Computed values

A (10-10) slab of VNbC2 (R-3m, no. 166) (5.3 Å film) was studied in PBE, where its density of states within about 0.2 eV of the Fermi level equals 0.507 states/eV per atom. A (010) slab of ordered Ta0.6Nb0.4C (Immm, no. 71) (4.4 Å film) was studied in PBEsol, where its density of states within about 0.2 eV of the Fermi level equals 0.328 states/eV per atom. A (001) slab of indium metal (In) (I-43d, no. 220) (5.6 Å film) was studied in LDA, where its density of states within about 0.2 eV of the Fermi level equals 0.470 states/eV per atom. A (001) film of HfTa2C3 (about 10 Å thick ({110} on the underlying cubic axes), with W for the outermost Ta) was studied in PBE, where its density of states within about 0.2 eV of the Fermi level equals 0.340 states/eV per atom. Within r2SCAN+D3(BJ)-ATM, the (100) surface of NbSiAs (P4/nmm) (10.4 Å film) is found to have a density of states within about 0.2 eV of the Fermi level of 0.372 states/eV per atom. cadmium metal (Cd) (Fm-3m, no. 225) was studied in PBE+SOC, where its density of states within about 0.2 eV of the Fermi level equals 0.393 states/eV per atom. PtNiSi2 (Pmn21, no. 31) was studied in revPBE, where its density of states within about 0.2 eV of the Fermi level equals 0.253 states/eV per atom. Within PBE+D3(BJ), SnPt2SSe5 (Cm, no. 8) (remark: doubtful) is found to have a density of states within about 0.2 eV of the Fermi level of 0.080 states/eV per atom. Within PBE, the (110) surface of FeCoNi2B2 (Fmm2) (7.3 Å film) is found to have a density of states within about 0.2 eV of the Fermi level of 0.850 states/eV per atom, a spin polarisation near the Fermi level of -43.37 % and a largest spin moment on one atom of 2.655 μB. Within PBE, the (100) surface of ZrWTe8 (P422) (6.6 Å film) is found to have a density of states within about 0.2 eV of the Fermi level of 0.739 states/eV per atom. Within r2SCAN+rVV10, a (100) slab of ordered Hf0.75Zr0.25N (Imm2, no. 44) (4.7 Å film) is found to have a density of states within about 0.2 eV of the Fermi level of 0.625 states/eV per atom. Within PBEsol, a (100) slab of C11b niobium disilicide (4.9 Å film) (remark: doubtful) is found to have a density of states within about 0.2 eV of the Fermi level of 0.598 states/eV per atom. A (001) slab of Ta2NbC3 (I4/mmm, no. 139) (20.2 Å film) was studied in LDA, where its density of states within about 0.2 eV of the Fermi level equals 0.313 states/eV per atom. δ-tungsten mononitride (P-6m2, no. 187) was studied in PBE, where its density of states within about 0.2 eV of the Fermi level equals 0.496 states/eV per atom and its mean Fermi velocity equals 7.216 10⁵ m/s. A (001) slab of MoGeSi (Cmcm, no. 63) (9.3 Å film) was studied in PBE, where its density of states within about 0.2 eV of the Fermi level equals 0.582 states/eV per atom. Within r2SCAN, a (010) slab of ordered PtGe0.5Si0.5 (Pmc21, no. 26) (18.0 Å film) (remark: doubtful) is found to have a density of states within about 0.2 eV of the Fermi level of 0.348 states/eV per atom. Within r2SCAN, a (0001) slab of α-titanium sesquioxide (4.7 Å film) is found to have a density of states within about 0.2 eV of the Fermi level of 0.667 states/eV per atom. TaMnGe4 (C2/m, no. 12) was studied in PBE, where its density of states within about 0.2 eV of the Fermi level equals 0.378 states/eV per atom, its spin polarisation near the Fermi level equals 5.92 % and its largest spin moment on one atom equals 1.242 μB. Within PBEsol, a (11-20) slab of NiTeSe (P3m1, no. 156) (5.6 Å film) is found to have a density of states within about 0.2 eV of the Fermi level of 0.696 states/eV per atom. Within AM05, L12 Fe3Pd is found to have a density of states within about 0.2 eV of the Fermi level of 1.151 states/eV per atom, a mean Fermi velocity of 2.790 10⁵ m/s, a spin polarisation near the Fermi level of -74.69 % and a largest spin moment on one atom of 2.732 μB. Within r2SCAN, a (100) slab of nickel monoaluminide (NiAl) (C2/m, no. 12) (16.0 Å film) is found to have a density of states within about 0.2 eV of the Fermi level of 0.547 states/eV per atom. A (100) slab of ordered ZrSi0.5Ge0.5 (Pmn21, no. 31) (11.5 Å film) was studied in PBEsol, where its density of states within about 0.2 eV of the Fermi level equals 0.448 states/eV per atom. Within PBE, a (10-10) slab of HfWN2 (P-3m1, no. 164) (10.1 Å film) is found to have a density of states within about 0.2 eV of the Fermi level of 0.332 states/eV per atom. A (100) slab of MoGaAs (I4mm, no. 107) (8.2 Å film) was studied in r2SCAN, where its density of states within about 0.2 eV of the Fermi level equals 0.561 states/eV per atom.